First-principles data

baddeleyite (ZrO₂), Sc-Ti pair (Sc_{Zr}–Ti_{Zr}), charge 0, spin 1/2, about C1 symmetry, nucleus: O with 3 Zr at 2.06 to 2.23 Å, 2.59 Å from the atom with the most spin by DD-PBE0 on HSE06 geometries (remark: a lower, rearranged state exists) → isotropic hyperfine parameter a for ¹⁷O -17.2 MHz, anisotropic part b of the ¹⁷O hyperfine interaction (A∥ = a_iso + 2b) -16.7 MHz, oxygen-17 quadrupole coupling constant (QCC) -2.07 MHz, Voronoi atomic spin population ρ 0.099 electrons
corundum (Al₂O₃), Mg-Si pair (Mg_{Al}–Si_{Al}), charge -1, spin 1/2, about C1 symmetry, nucleus: O with 3 Al at 1.79 to 1.92 Å, 2.35 Å from the atom with the most spin by r2SCAN on HSE06 geometries (remark: this charge is never the stable one; in a test radical the isotropic part was over 25% off the all-electron value) → isotropic hyperfine parameter a for ¹⁷O -115 MHz, anisotropic part b of the ¹⁷O hyperfine interaction (A∥ = a_iso + 2b) -13.3 MHz
monoclinic HfO₂ (P2₁/c, no. 14), vanadium at the Hf position, charge -2, spin 3/2, about C1 symmetry, nucleus: O with 3 Hf at 2.07 to 2.12 Å, 2.67 Å from the atom with the most spin by DD-PBE0 on HSE06 geometries → isotropic hyperfine parameter a for ¹⁷O -7.31 MHz, anisotropic part b of the ¹⁷O hyperfine interaction (A∥ = a_iso + 2b) -1.10 MHz, oxygen-17 quadrupole coupling constant (QCC) 2.00 MHz, Voronoi atomic spin population ρ 0.030 electrons